rev-vdW-DF2 run on surface reaction Ti(CH3C(CH2)CH3)Br3(ads) → TiBr3(ads) + CH3C(CH2)CH3(ads) on Al-terminated Al3Ti(110) finished: titanium-carbon distance in the activated complex (bond being broken) = 4.03 Å, absolute value of the transition-state imaginary frequency, frozen slab = 41 cm⁻¹, Q_ads^TS (Bader, net) = -2.24 e, ZPE difference between transition state and initial state = -0.03 eV